According to DFT (PBEsol), orthorhombic Sc₂Zn₄AlGa₃ [C222] has a bulk modulus of 90 GPa.